According to PBE0, half-Heusler TaIrSn has a ΔEf of -0.76 eV per atom.

At the r2SCAN+U level, LiNi2FeO4 [P2/c] shows a density of 5.60 g/cm³ and a decomposition energy ΔEd (compound minus competing phases) of 5 meV/atom.

At the PBEsol+DMFT at 600 K level, AgMnO2 [C2/m] (double counting: following, kelvin: 600) shows a relative spectral weight of the magnetic ions at the poorer edge of that gap of 44 %.

At the r2SCAN+rVV10 level, ZrAsBr [Pmmn, No. 59] shows a density of 5.11 g/cm³ and an atomization energy per atom of 4.75 eV per atom.